First-principles data

Formula, Space group, System, Functional, Seebeck coefficient at 300 K and an electron concentration of 10²⁰ cm⁻³ with a scattering rate proportional to the density of states [μV/K], Thermoelectric power for 10²⁰ holes/cm³ at 300 K in the DOS scattering model [μV/K]
SrCuAs, "P6_3/mmc, No. 194", "temperature: 300, doping: 20", scattering in proportion to the density of states in r²SCAN with spin-orbit coupling, -99, 32